Simulation summary

With DFT (r2SCAN), we obtain for the Ag_Si defect in 3C-carborundum (spin state with total moment 2 μB for defect charge +1 and 3 μB for defect charge 0) (remark: the carrier changes its orbital on the way; such barriers missed their lab check, and real ones can be far lower) a classical capture barrier from the configuration-coordinate curves (electron capture at charge +1) of 2.22 eV and a Marcus capture barrier (hole capture at charge 0) of 0.00 eV.

With DFT-PBEsol, we obtain for wurtzite Al0.67Sc0.33N with 8.33% of the anions replaced by As (zero pressure, one Al32Sc16N44As4 SQS, single-domain state) (remark: not checked against measurements) a piezoelectric constant e33 of 1.79 C/m², a piezoelectric constant e31 of -0.57 C/m², a piezoelectric constant e15 of -0.25 C/m² and a piezoelectric constant e31,f of a clamped film of -1.43 C/m².

With BEEF-vdW on rescaled rev-vdW-DF2 geometries, we obtain for inward diffusion of F at the Al-terminated NiAl(100) surface (1.5 F atoms/nm², from its most stable site on the surface to that up to 2.15 Å deep) (remark: not checked against measurements) an overall barrier (without zero-point energy) of 4.66 eV.

Calculations on the aqueous cleavage of the Ge-H bond of GeH2(GeH3)-H (a cluster model of germanium) by OH⁻ with N(CH3)4⁺ (3 further explicit waters, etchant at 1 mol/L, its parts already together, direct path with no adduct) with ωB97M-V/SMD//B3LYP-D4 (remark: this method missed its lab check; rough, as its top isn't a saddle; ωB97M-V's barriers for Ge and SiGe are far above those from measured etch rates) yield a gas-phase electronic part of the Gibbs energy barrier at 25 °C of 89.7 kJ/mol, a continuum solvation part of the Gibbs energy barrier at 25 °C of -17.0 kJ/mol, a zero-point part of the Gibbs energy barrier at 25 °C of -5.5 kJ/mol, a thermal enthalpy part of the Gibbs energy barrier at 25 °C of 4.7 kJ/mol and an entropic (-TΔS) part of the Gibbs energy barrier at 25 °C of 39.1 kJ/mol.

With DFT (r2SCAN), we obtain for the N_Si-Au_Si complex in diamond cubic elemental silicon (spin state with total moment 2 μB for defect charge 0 and 1 μB for defect charge -1) (remark: the spin is unsure; from an extrapolated curve; such values missed their lab check) a relaxation energy (charge -1, from the geometry of charge 0) of 0.13 eV and a Huang Rhys factor (charge -1, from the geometry of charge 0) of 8.6.

Calculations on an O atom (neighbours Zn at 1.91 Å (which has 4 O), Zn at 1.93 Å (4 O), Zn at 1.97 Å (4 O), In at 2.27 Å (6 O); 3.56 Å from the defect) at an O vacancy holding one H (charge +1; as H on metal; the missing O was bonded to 1 In and 3 Zn; nearest metals In at 1.8 Å, Zn at 2.1 Å, Zn at 2.2 Å, Zn at 2.2 Å and In at 3.3 Å) in amorphous In-Zn oxide (In:Zn = 1:3) with LAK on r2SCAN geometries (remark: such values missed their lab check; a learned potential made the glass) yield a quadrupole coupling C_Q of ¹⁷O of 2.15 MHz and a field-gradient asymmetry η of 0.69.

With LAK ΔSCF on r2SCAN geometries, we obtain for the metal atom (of those within 4 Å) whose 1s level changes most at an O vacancy (charge +2) in amorphous In-Zn-O with In:Zn = 5:1 (remark: not checked against measurements; a learned potential made the glass; some sites aren't minima in HSE06; some sites include a lasting rearrangement of the glass) a scatter (1σ) of the core-level In 3d binding-energy shift (over 28 sites where that is In) of 0.28 eV.

Calculations on the 13 O atoms (those within 4 Å of the defect) at an O vacancy (charge 0; the missing O was bonded to 2 In and 2 Zn; nearest metals Zn at 1.4 Å, Zn at 1.5 Å, In at 2.4 Å, In at 2.6 Å and Zn at 3.6 Å) in amorphous indium gallium zinc oxide with an atomic ratio of In:Ga:Zn = 3:1:1 with DFT (r2SCAN) (remark: not checked against measurements; a learned potential made the glass) yield a mean initial-state O 1s binding-energy shift (relative to the same atoms without the defect) of 0.04 eV.

Calculations on lateral Sn diffusion within the coincidence-lattice interface of Rh(111) on Ti-terminated TiN(111) (16:13 lattice match, 13.9° rotation, strains of -0.4% and -0.4% in TiN) with RPBE (remark: the same calculation in r2SCAN missed its lab check; an idealized interface; metastable, as the host can rebuild around the defect) yield a segregation energy from its most stable site in bulk Rh (negative if bound) of -0.22 eV.

Calculations on a Si dangling bond (backed by three Si) near the interface of Al2O3 on Si(001) (0.5 Å into the Si from interface 2, the lower (001) face of Si against Al2O3, total charge 0, reaction: Si-H + H2O → Si-OH + H2) with DFT (r2SCAN) (remark: one path at one site in one model; the reactants have a lower arrangement; not checked against measurements) yield a forward barrier of 1.75 eV and a reaction energy (final less initial state) of -0.40 eV.

Calculations on Ni in hcp Ru at the symmetric tilt grain boundary with boundary plane (11-23) and rotation axis [1-100] (solute at the Ru site with the most free volume, 1 atom per 0.83 nm²) with DFT (r2SCAN) (remark: this method missed its lab check) yield a segregation energy from a substitutional site in bulk Ru (negative if bound) of -0.29 eV.

With HSE06-D3(BJ)//r2SCAN+rVV10, we obtain for the etch step *AlF2 + *O + HF(g) + H2O(g) → *AlF2-F + *O-H + H2O(g), where F is shared with Al (HF splitting its H-F bond over AlF2 and O, with H2O as the proton's relay) on a-Al2O3 with 7.2 F atoms/nm² (Al site with initial bonds d(Al–F) = 1.65 and 1.72 Å, d(Al–O) = 1.79 and 1.82 Å, A_cell = 1.11 nm²) (remark: not checked against measurements; one patch of a glass that a learned potential made; one site of one small amorphous model; other bonds change too; the surface is metastable, as it has a lower form) a reaction energy (from the separated reactants to the separated products) of -0.59 eV, a reaction energy (from the separated reactants to the separated products, at the best site found) of -1.94 eV and a reaction energy (from the separated reactants to the adsorbed products, before desorption) of -1.52 eV.

Calculations on the Ti_Hf-Mg_Hf complex in monoclinic hafnium dioxide (#14) (charge -2, atom: Ti with 7 O at 1.80 to 2.37 Å, part of the defect) with r2SCAN ΔSCF (remark: such values missed their lab check, which had only other elements) yield a core-level Ti 2p binding-energy shift (relative to Ti on Hf's site at charge 0) of -0.60 eV, an initial-state part of the Ti 2p shift (relative to Ti on Hf's site at charge 0) of -0.74 eV and a final-state (screening) part of the Ti 2p shift (relative to Ti on Hf's site at charge 0) of 0.14 eV.

Calculations on the H_i-Sn_Si complex in alpha-quartz silicon dioxide (spin state with total moment 0 μB for defect charge +1 and 1 μB for defect charge 0) with DFT (r2SCAN) (remark: such values missed their lab check) yield an emission width at 0 K (hole capture at charge 0) of 0.57 eV.

Calculations on the Ti_Al defect in ordered In0.5Al0.5P (#115) with hybrid DFT (HSE06) (remark: this method missed its lab check on levels) yield an emission width at 300 K (electron capture at charge +1) of 0.27 eV.

Calculations on a Zn atom (bonded to 4 O at 1.93 to 2.09 Å) in amorphous In-Zn-O with In:Zn = 2:1 (defect-free quenched configuration #8) with r2SCAN with semicore states (remark: such values missed their lab check; a learned potential made the glass) yield a quadrupole coupling C_Q of ⁶⁷Zn of 38.0 MHz.

With rev-vdW-DF2, we obtain for MoOF4* on CO-precovered Mo(110), 10.7 CO nm⁻² (1.12 nm² surface supercell) (remark: a rough estimate, and no saddle; the path's top lies elsewhere) an energy to press the molecule through the layer, relative to the gas of 0.42 eV.

With PBEsol on HSE06 geometries, we obtain for the Ta_Zr-La_Zr complex in monoclinic zirconium oxide (charge -1, spin 1/2, about C1 symmetry, nucleus: Zr with 7 O at 2.02 to 2.29 Å, 3.96 Å from the atom with the most spin) (remark: hardly checked against measurements for such a metal; the isotropic part lacks core polarization) an axial ⁹¹Zr hyperfine coupling b (A∥ = a + 2b) of 1.61 MHz.

Calculations on migration of the phosphorus interstitial in moly disilicide (MoSi2) (#139) (kick-out path (P onto the Si site, Si ejected), highest saddle for diffusion in 3D, P bonded to 2 Si and 4 Mo, with off-lattice host Si) with DFT (r2SCAN) yield a shortest P-Si distance of 2.09 Å, a shortest P-Mo distance of 2.25 Å, a distance of P from the nearest ideal Si site (a vacated one) of 1.31 Å and a length of P's hop of 3.08 Å.

With PW6B95-D3(BJ)//ωB97X-D3(BJ), we obtain for the gas-phase formation of MoO2ClF and SiClF3 from MoO2Cl2 and SiF4 via ligand exchange (remark: not checked against measurements) a reaction enthalpy at 298 K of 58.6 kJ/mol.

With r2SCAN+rVV10//rev-vdW-DF2, we obtain for the reaction SiCl2CH2CHCH2* → CH2CHCH2* + SiCl2* on Ni/Si-terminated NiSi(010) (axes b < a < c) (remark: not checked against measurements) a reaction energy (each species adsorbed separately) of 0.05 eV.

Calculations on the Te_O defect in bixbyite indium sesquioxide (#206) (spin state with total moment 1 μB for defect charge +5 and 0 μB for defect charge +4) with DD-r2SCAN (remark: one charge is never the lowest (negative U); it has rearranged away from the named sites; an unsure charge correction) yield a mass-weighted displacement ΔQ between the charge states (+5/+4) of 2.86 amu^½ Å and a largest displacement of an atom between the charge states (+5/+4) of 0.20 Å.

With r2SCAN molecular dynamics, we obtain for one impact of a neutral 35 eV Ar atom on free h-BN monolayer in vacuum (normal impact, line of incidence missing the top B by 0.71 Å and the top N by 0.73 Å, substrate at 0 K, z measured downward from the highest host atom, z < 0 above) (remark: one trajectory, not a mean) a gain in potential energy (at 1 fs) of -0.03 eV, a gain in potential energy (at 6 fs) of 0.17 eV, a gain in potential energy (at 11 fs) of 1.94 eV, a gain in potential energy (at 16.4 fs) of 9.36 eV, a gain in potential energy (at 21.9 fs) of 16.11 eV and a gain in potential energy (at 25.6 fs) of 14.34 eV.

Calculations on Ca4Hf3O10 in the Ruddlesden-Popper structure ((001)-oriented film under 0% biaxial strain, space group P21/c, axes of the ideal Ruddlesden-Popper cell with a ≤ b) with DFT (LDA) (remark: the same calculation in r2SCAN+rVV10 missed its lab check; the Ruddlesden-Popper cell can't hold tilts that may lower it; r2SCAN+rVV10 missed a lab check of how strain shifts anatase's soft mode) yield a soft-mode frequency along a of 173 cm-1, a soft-mode frequency along b of 173 cm-1, a soft-mode frequency along c of 76 cm-1, a soft-mode share of the ionic permittivity along a of 0.14, a soft-mode share of the ionic permittivity along b of 0.14 and a soft-mode share of the ionic permittivity along c of 0.14.